DFT results

- α-cristobalite SiO2(101) with 4.9 single silanols per nm², band of the bend of OH bonded to Hf and Si (mixed with the bend of OH bonded to Si; motion of the slab's own bonds; 2 modes per cell) at the reacting site before the step Hf-O-H* + SiH3(NiPr2) → Hf-O-SiH3* + HNiPr2 (earlier: HfCl4 binds at O-H and loses Cl as HCl, then H2O replaces the grafted group's Cl with OH, releasing HCl (three times)), 1.6 nm² cell: PBEsol (remark: not checked against measurements) infrared intensity I⊥ (per cell, field perpendicular to the surface plane) 210 km/mol
- otherwise hydrogen-saturated 2×1 silicon (001) surface, band of the C-Si stretch of SiH2 bonded to C and Cl (mixed with the skeletal bend at C bonded to four Si; one mode per cell) at the reacting site after the step SiH2Cl2(g) → SiH2Cl* + Cl* (at the two atoms of one dimer (bare Si and bare C)), supercell cross-section 2.4 nm²: r²SCAN+rVV10 (remark: not checked against measurements; this method's intensities are noisy on Si and Ge, and weak ones by twofold or more; the product may have lower forms) infrared intensity I⊥ (per cell, field perpendicular to the surface plane) 49 km/mol